strontium lanthanum aluminate (space group I4mm) was studied in r2SCAN, averaged at 300 K, over all directions, where its mean hole mass equals 1.91 mₑ.
NaCuAl2S4 (space group Pc) was studied in r2SCAN, averaged at 300 K, over all directions, where its mean hole mass equals 7.15 mₑ.
Within r2SCAN+rVV10, without spin-orbit coupling, averaged at 300 K, over all directions, Mg$_{7}$Br$_{12}$ (space group R$\bar{3}$) is found to have a mean hole mass of 4.86 mₑ.
Within r2SCAN+rVV10, averaged at 300 K, InGa$_{3}$(BO$_{3}$)$_{4}$ (space group R32) is found to have a mean hole mass of 5.19 mₑ.
LiCuMgSiS4 (space group P21) was studied in r2SCAN, averaged at 300 K, over all directions, where its mean hole mass equals 3.36 mₑ.
Li$_{6}$MgTe$_{4}$ (space group P4$_{2}$/nmc) was studied in r2SCAN+rVV10, without spin-orbit coupling, averaged at 300 K, over all directions, where its mean hole mass equals 0.98 mₑ.
Within r2SCAN+rVV10, without spin-orbit coupling, averaged at 300 K, over all directions, ZnBe$_{3}$Se$_{4}$ (space group I$\bar{4}$2m) is found to have a mean hole mass of 0.58 mₑ.
Within r2SCAN, averaged at 300 K, over all directions, Ga$_{2}$SiO$_{5}$ (space group Pnnm) is found to have a mean hole mass of 5.75 mₑ.
Na2GeSe3 (space group Cmc21) was studied in r2SCAN+rVV10, without spin-orbit coupling, averaged at 300 K, over all directions, where its mean hole mass equals 1.16 mₑ.
KNa3Sr2Te2I4 (space group C2/m) was studied in r2SCAN+rVV10, without spin-orbit coupling, averaged at 300 K, over all directions, where its mean hole mass equals 1.14 mₑ.
Within r2SCAN+rVV10, averaged at 300 K, InSnAsO$_{6}$ (space group P$\bar{3}$1c) is found to have a mean hole mass of 5.68 mₑ.
Na$_{3}$TlF$_{6}$ (space group P2$_{1}$/c) was studied in r2SCAN+rVV10, averaged at 300 K, where its mean hole mass equals 23.76 mₑ.
Dy$_{3}$CdO$_{2}$(BH$_{4}$)$_{2}$Br$_{4}$F (space group P3) was studied in r2SCAN+rVV10, averaged at 300 K, where its mean hole mass equals 4.36 mₑ.
SrMgSbCl (space group R$\bar{3}$m) was studied in r2SCAN+rVV10, without spin-orbit coupling, averaged at 300 K, over all directions, where its mean hole mass equals 1.02 mₑ.
indium arsenate (space group Cmcm) was studied in r2SCAN+rVV10, averaged at 300 K, where its mean hole mass equals 1.91 mₑ.
Within r2SCAN+rVV10, averaged at 300 K, lithium titanyl arsenate (space group P2$_{1}$/c) is found to have a mean hole mass of 3.21 mₑ.
Within r2SCAN+rVV10, without spin-orbit coupling, averaged at 300 K, over all directions, AgCuMgSiTe4 (space group Pc) is found to have a mean hole mass of 0.75 mₑ.
Within r2SCAN+rVV10, averaged at 300 K, Ga3AlO6 (space group Pna21) is found to have a mean hole mass of 4.79 mₑ.
Ag$_{3}$InF$_{6}$ (space group R3) was studied in r2SCAN+rVV10, averaged at 300 K, where its mean hole mass equals 8.41 mₑ.
Ga$_{2}$Ge$_{2}$O$_{7}$ (space group P2$_{1}$/c) was studied in r2SCAN, without spin-orbit coupling, averaged at 300 K, over all directions, where its mean hole mass equals 3.35 mₑ.
Within r2SCAN+rVV10, without spin-orbit coupling, averaged at 300 K, over all directions, CaMgS$_{2}$ (space group P3m1) is found to have a mean hole mass of 2.43 mₑ.
Within r2SCAN+rVV10, without spin-orbit coupling, averaged at 300 K, over all directions, GaVI$_{2}$Br (space group Pnma) is found to have a mean hole mass of 3.57 mₑ.
SnCuLa₃Se₇ (space group P6₃) was studied in r2SCAN+rVV10, without spin-orbit coupling, averaged at 300 K, over all directions, where its mean hole mass equals 1.35 mₑ.
Within r2SCAN+rVV10, averaged at 300 K, aluminum arsenate (space group I4$_{1}$md) is found to have a mean hole mass of 1.42 mₑ.